First-principles data

Calculations on S substituting for Se (site 3 of 4) in TaMo3Se8 [Pmm2] (1 in 16) with SevenNet-l3i5 (machine-learned potential) (remark: doubtful: it includes the strain energy of another functional's geometry) yield an energy of substitution of -0.14 eV.
With PET-MAD-S 1.6 (machine-learned potential), we obtain for substitutional In on the Al site (In(Al)) (site 1 of 5) in intermetallic NiAg₄Al₅ [Pm] (1 in 20) an energy of substitution of 0.31 eV.